DFT results

crystal; space group; system; method; result
SnZn2SiP4; I-4, no. 82; temperature: 300, mass of: Si, mass: 74.0; Boltzmann equation in r²SCAN, with Si's mass set to 74; "relative coherence contribution to the lattice thermal conductivity at 300 K (BTE, r2SCAN, one element's mass changed) 0.27 %; four-phonon contribution to the total scattering rate of heat-carrying phonons at 300 K with one element's mass modified (BTE, r2SCAN) 9.1 %; κ-weighted median phonon MFP at 300 K with mass substitution on one element (Boltzmann transport, r2SCAN meta-GGA) 441.7 nm; BTE-calculated LTC along the a axis at 300 K using r2SCAN with one element assigned a different mass 32.69 W/(m·K); b-direction κph at 300 K from the Peierls–Boltzmann equation at the r²SCAN level, with one element assigned a different atomic mass 32.69 W/(m·K); lattice thermal conductivity along the c axis at 300 K (BTE, r2SCAN, one element's mass modified) 30.79 W/(m·K)"
PtPbSe3; P2_1/m, no. 11; -; Boltzmann equation in r²SCAN+rVV10; "off-diagonal fraction κOD/κL at 300 K (BTE, r2SCAN) 1.80 %; average phonon linewidth-to-frequency ratio at 300 K from the Boltzmann transport equation with r2SCAN 0.96 %"